Calculated properties

When C30H26CuN4O4 (P-1, triclinic) is calculated with r2SCAN+rVV10, the formation energy is -0.15 eV per atom.
We ran HSE on C5H4N2O7U (P21/c, monoclinic) and found that its calculated least direct gap is 4.24 eV, its calculated band gap with spin-orbit coupling is 4.02 eV and its calculated least direct gap with spin-orbit coupling is 4.02 eV.
When Sr2AlMoO6 (I4/mmm, tetragonal) is calculated with r2SCAN+U, the bulk over shear modulus is 1.92, the longitudinal sound speed is 7.45 km/s, the transverse sound speed is 4.13 km/s, the mean sound speed is 4.60 km/s, the Debye temperature is 605 K and the minimum lattice thermal conductivity is 1.7 W/(m K).
When Zn(H2SO4)2(HSO4)2 (P21/c) is calculated with r2SCAN+rVV10, the electrons per atom (filled shells, O 2p) is 4.9 and the band centre from the valence band top (filled shells, O 2p) is -3.13 eV.
When MgPt (P4/mmm) is calculated with r²SCAN, the resistivity times mean free path along worst axis is 13.6 ×10⁻¹⁶ Ω m².
We ran r²SCAN on Fr3RhF7 (P4/mbm, tetragonal) and found that its magnetisation is 0.049 T.
When K2HgSnO4 (C2, monoclinic) is calculated with HSE, the calculated band gap is 2.72 eV.
When Sr2CrO4Cl (Pbcm, orthorhombic) is calculated with HSE, the calculated least direct gap is 2.40 eV.
When CsH3 (Cmcm, orthorhombic) is calculated with r²SCAN, the mean Bader basin volume (Cs) is 42.0 Å³ and the mean Bader basin volume (H) is 13.0 Å³.
When CoTaNbO6 (P42nm, tetragonal) is calculated with r2SCAN+U, the electrons per atom (filled shells, Co 3d) is 7.1, the band centre from the valence band top (filled shells, Co 3d) is -2.35 eV, the electrons per atom (filled shells, Ta 5d) is 2.3, the band centre from the valence band top (filled shells, Ta 5d) is -4.33 eV, the electrons per atom (filled shells, Nb 4d) is 2.4 and the band centre from the valence band top (filled shells, Nb 4d) is -4.34 eV.
When Ba2Pd4ZnIn3 (P-4m2, tetragonal) is calculated with r²SCAN, the mean Bader basin volume (Ba) is 26.6 Å³, the mean Bader basin volume (Pd) is 25.2 Å³, the mean Bader basin volume (Zn) is 18.4 Å³ and the mean Bader basin volume (In) is 22.5 Å³.
When Pa4PuO10 (R-3m, rhombohedral) is calculated with r²SCAN, the states at the Fermi level is 0.43 per eV per atom.
We ran r2SCAN+rVV10 shifted to the HSE06 gap on V2OF8 (P2/c) and found that its refractive index at 589 nm (nearly perpendicular to the ab plane) is 1.80, its refractive index at 589 nm (along b) is 1.85 and its refractive index at 589 nm (at 3° from a) is 1.93.
We ran GW (G0W0 from r2SCAN) on Ca4ZrN4 (P-1, triclinic) and found that its calculated band gap is 2.26 eV.
When Sr5In2Bi (I4/mcm, tetragonal) is calculated with r²SCAN, the plasma frequency is 1.56 eV, the rms Fermi velocity is 3.03 ×10⁵ m/s, the resistivity times mean free path is 68.7 ×10⁻¹⁶ Ω m², the lowest plasma frequency is 1.47 eV, the highest plasma frequency is 1.71 eV and the resistivity times mean free path along best axis is 58.7 ×10⁻¹⁶ Ω m².
We ran r²SCAN on RhPdCu (P4/nmm, tetragonal) and found that its interband ε2 (3 eV) is 11 and its interband ε2 (5 eV) is 5.3.
We ran r²SCAN on SrBiF7 (P21/m) and found that its elastic constant (C11) is 72.7 GPa, its elastic constant (C12) is 40.7 GPa, its elastic constant (C13) is 27.5 GPa, its elastic constant (C22) is 90.2 GPa, its elastic constant (C23) is 39.4 GPa and its elastic constant (C33) is 95.9 GPa.
When Nd2RhSi3 (P6/mmm, hexagonal) is calculated with r²SCAN, the interband ε2 (3 eV) is 12 and the interband ε2 (5 eV) is 9.6.
We ran r²SCAN on Ti4Sn2CN (P-3m1, trigonal) and found that its permittivity at 633 nm (ε1) is 4.1 and its permittivity at 633 nm (ε2) is 19.
When Ta6CrMn5 (Cmmm) is calculated with r²SCAN (remark: metallic, and in good metals electrons carry most of the heat), the bulk over shear modulus is 2.11, the longitudinal sound speed is 5.41 km/s, the transverse sound speed is 2.92 km/s, the mean sound speed is 3.25 km/s, the Debye temperature is 400 K and the minimum lattice thermal conductivity is 1.1 W/(m K).
When Ho3InS6 (Pnnm) is calculated with HSE (remark: 4f levels left out), the calculated least direct gap is 1.81 eV.
We ran r²SCAN on Ti4AuC2S (P-6m2) and found that its formation energy is -1.07 eV per atom.
When PuICl (P3m1, trigonal) is calculated with r2SCAN+rVV10, the unscreened plasma energy of free electrons is 0.88 eV, the least unscreened plasma energy over polarisations is 0.18 eV, the lowest plasmon is 12.63 eV, the sunlight absorbed by an opaque piece is 78 %, the daylight through a 10 nm film is 85 % and the width of hyperbolic range is 0.32 eV.
We ran HSE on TlInMo2O8 (Pnma) and found that its calculated band gap is 4.89 eV.